Calculated properties

At the SevenNet-l3i5+D3(BJ) (machine-learned potential) level, La2CF2 (R-3m) (remark: without LO-TO splitting) shows a top optical phonon of 461 cm⁻¹. According to SevenNet-0 (machine-learned potential), MoCu2 (#139) (remark: without LO-TO splitting) has a top optical phonon of 202 cm⁻¹. According to SevenNet-l3i5 (machine-learned potential), Co4Pd3 (R-3m) (remark: without LO-TO splitting) has a top optical phonon of 295 cm⁻¹. According to PET-OMAD-S+D3(BJ) (machine-learned potential), SbGaS3 (#160) (remark: without LO-TO splitting) has a top optical phonon of 335 cm⁻¹.